Calculated properties

r²SCAN+U gives Cr2O3(AsO4) (P1) a calculated energy band gap of 1.4 eV. r²SCAN predicts that AcInNb2O7 (Amm2) has a calculated energy band gap of 1.1 eV.